Calculated properties

β-tin silicon [I4₁/amd] by HSE06 hybrid DFT → calculated bandgap 0.00 eV; vs measured: Si (phase not stated): band gap 1.12 eV (298 K, indirect, bulk)
arsenic monoselenide [P2₁/c] by ωB97X → calculated minimum vertical band gap 6.639 eV
In₂AgMnTe₄ [I4̄2m], -1.5% isotropic strain within the (001) plane by HSE06 hybrid DFT → net magnetization 0.52 μB per atom
CoPt4 [I4/mmm], spins alternating (101) planes by GGA-PBEsol → mean atomic volume 14.2 Å3/atom